Simulation summary

WC run on CuC₄N₂H₄Cl₂, 2D sheet finished: ionization potential = 5.42 eV
HSE06 run on Sr₂V₂O₇, thin film exposing the (110) face, about 12 Å thick (on the ordered crystal's own axes), with Se for the outermost O finished: ionization potential = 6.94 eV
PBEsol run on Y₂Zr₂O₇ (space group C2/m), (010) facet, 4.7 Å film finished: ionization potential = 5.19 eV
sX-LDA run on GaAl2B2N5 (space group Imm2), (010) surface, 21.4 Å film finished: ionization potential = 4.89 eV